First-principles data

1. silver rhodium sulfide (AgRhS2) (R3m), element: Ag: r2SCAN+rVV10 minimum r2SCAN+vdW frequency of the Γ-point optical and cell-doubling zone-boundary phonons -14 cm⁻¹